DFT results

crystal; space group; system; theory; electronic density of states near the Fermi level (within about 0.2 eV) [states/eV per atom]
rhombohedral HfYP2; R-3m, #166; (11-20) face, 7.6 Å thick layer; mBEEF; 0.396
tetragonal Bi2Pd4Ca; P42/mnm, #136; (100) face, 12.0 Å thick layer; DFT-HSE06; 0.463